DFT results

[WC] AgAl3P2Se2 (P-4m2) (remark: doubtful): directional harmonic mean hole mass ⟨1/mh*⟩⁻¹ = 0.479 mₑ
[PET-MAD-S 1.6 (machine-learned potential)] Zr5Pt3 (P-4m2): compression modulus = 130 GPa